Simulation summary

Calculations on tetragonal PtAuAl4 (P4/mmm, #123) with AM05 yield a DOS within ~0.4 eV of E_F of 0.358 states/eV per atom.